We ran DD-RSH-CAM on N(O) in calcium zinc oxysulfide (CaZnOS) (space group P6_3mc) and found that its (+/0) thermodynamic transition level above the valence band edge is 1.29 eV, its (+/0) thermodynamic transition level below the conduction band edge is 3.68 eV, its (0/-) thermodynamic transition level above the valence band edge is 2.80 eV and its (0/-) thermodynamic transition level below the conduction band edge is 2.17 eV.